Computed values

crystal & theory & shortest bond from adsorbate C to surface Si [Å] & C-H bond length within the adsorbate [Å] & C-C bond length within the adsorbate [Å] & C-N bond length within the adsorbate [Å] & N-H bond length within the adsorbate [Å] \\
\hline
CHCNH2 adsorbed on NiSi(111) exposing both Ni and Si atoms & rev-vdW-DF2 & 1.93 & 1.10 & 1.45 & 1.33 & 1.02 \\